First-principles data

Task: estimate the LC-ωPBE result for an unsaturated Ge bond with Ge_2Si back-bonds near the SiO2/Si0.25Ge0.75(001) interface, Si0.25Ge0.75 being strain-free (0.5 Å into the Si0.25Ge0.75 from interface 2, total charge 0, reaction: Ge• + H2O → Ge-OH + H) (remark: one path at one site in one model; the released atom ends up bonded, not free; an end point may not be fully relaxed; not checked against measurements).
Answer: energy of the initial state relative to the neutral dangling bond alone and H2O in the gas -0.05 eV